Crystal & Symmetry & Method & Result \\
\hline
orthorhombic Al2CuF2O7Si2 & Pnma & r2SCAN+U & 2p orbital population per O atom (occupied states) 5.2; VBM-referenced center of mass of the occupied O 2p partial DOS -3.00 eV; 2p orbital population per F atom (occupied states) 5.7; VBM-referenced center of mass of the occupied F 2p partial DOS -4.07 eV \\
orthorhombic La2NiPdSi4 & Amm2 & r2SCAN meta-GGA & 5d orbital population per La atom (occupied states) 2.3; occupied La 5d band center relative to the Fermi level -2.68 eV; 4f orbital population per La atom (occupied states) 0.2; occupied La 4f band center relative to the Fermi level -1.89 eV; 3d orbital population per Ni atom (occupied states) 8.8; occupied Ni 3d band center relative to the Fermi level -2.35 eV \\
monoclinic Bi3CuO6 & P2/m & r2SCAN meta-GGA & 2p orbital population per O atom (occupied states) 5.0; VBM-referenced center of mass of the occupied O 2p partial DOS -2.79 eV \\
ScTiS & P4/nmm & r2SCAN meta-GGA & 3d orbital population per Sc atom (occupied states) 1.9; occupied Sc 3d band center relative to the Fermi level -2.83 eV; 3d orbital population per Ti atom (occupied states) 2.9; occupied Ti 3d band center relative to the Fermi level -1.09 eV; 3p orbital population per S atom (occupied states) 4.8; occupied S 3p band center relative to the Fermi level -5.03 eV \\